## YThSbTe (space group R3m)
DFT (r2SCAN) results
theoretical band gap: 0.00 eV

## lithium barium bromide (Li$_2$BaBr$_4$) (space group I$\bar{4}$2m)
r2SCAN+rVV10 results
K$_0$: 22 GPa

## lithium barium phosphide (LiBaP) (space group P$\bar{6}$m2)
r2SCAN+rVV10 results
V/N: 25.1 Å3/atom

## antifluorite potassium selenide
an independent-particle absorption spectrum (r2SCAN, shifted to HSE06's gap) results
birefringence at a wavelength of 589 nm: 0.000
RI at 589 nm: 1.89
theoretical optical absorption edge minus bandgap: 0.12 eV

## MnF4 (space group P4332)
r2SCAN+U results
ρ$_{calc}$: 2.66 g/cc
energy above the convex hull of competing phases: 18 meV per atom

## potassium platinum oxide (K$_2$PtO$_3$) (space group C2/m), temperature: 300
Boltzmann equation in PET-MAD (on a structure that the potential relaxed and DFT didn't) results
Λ at κ$_{cum}$/κ$_L$ = 0.5 (MLP-based phonon BTE, 300 K): 4.3 nm

## cesium copper palladium iodide (Cs$_2$CuPdI$_5$) (space group Pmm2)
hybrid DFT (HSE06) results
theoretical minimum direct band gap: 1.46 eV

## titanium niobium boride (TiNbB$_4$) (space group Pmmm)
DFT (r2SCAN) results
net magnetization: 0.00 μB/atom